Calculated properties

compound; symmetry; case; theory; kinetic energy distribution (KED) fraction for the H atom in the defect; angle between the c axis and the displacement of the defect H atom [degrees]
α-tin(II) oxide; P4/nmm; H_i–F_O pair, charge 0, C2 but nearly C2v symmetry, local vibrational mode: the 3rd highest of 3; DFT-r2SCAN; 0.92; 89